Calculated properties

1. Si: the Si(001) surface with 2 P and 4 H added, structure 885ca4: r2SCAN energy relative to the initial configuration -0.59 eV